DFT results

r²SCAN+rVV10 run on S-vacancy–2H complex near the interface of an amorphous SiO2 overlayer on monolayer MoS2, 1.5 Å from interface 1, on the MoS2 monolayer side (remark: one site in one model; the same calculation in HSE06 missed its lab check) finished: transition level above valence band of monolayer MoS2 (+2/+1) = 0.25 eV, transition level above valence band of monolayer MoS2 (+1/0) = 0.48 eV, transition level above valence band of monolayer MoS2 (0/-1) = 1.31 eV
HSE06+D3(BJ) run on V_N+F near the h-BN/1L-MoS2 interface, 1.8 Å into the h-BN from interface 1 (remark: one site in one model; a metastable level; includes a wider rearrangement of the stack; its depth differs with its charge; this method missed its lab check) finished: transition level above valence band of monolayer MoS2 (+1/0) = 0.73 eV
TASK run on O vacancy near the interface of amorphous Al2O3 on monolayer MoS2, 3-coordinated site (all Al) in amorphous Al2O3, 5.3 Å away from interface 2 (remark: one site in one model; one charge is only metastable; the same calculation in HSE06 missed its lab check) finished: transition level above valence band of monolayer MoS2 (+1/0) = 2.03 eV
HSE06+D3(BJ) run on extra hydrogen atom in an interstitial position near the boundary between HfO2 (amorphous) and MoS2 (monolayer), site 0.4 Å deep in the MoS2 monolayer from interface 2, bound to 1 O (charge +1) or to 1 S (charge -1) (remark: one site in one model; a metastable level; this method missed its lab check) finished: transition level above valence band of monolayer MoS2 (0/-1) = 1.73 eV, transition level below conduction band of monolayer MoS2 (0/-1) = 0.39 eV, transition level above valence band of amorphous HfO2 (0/-1) = 2.64 eV, transition level below conduction band of amorphous HfO2 (0/-1) = 2.91 eV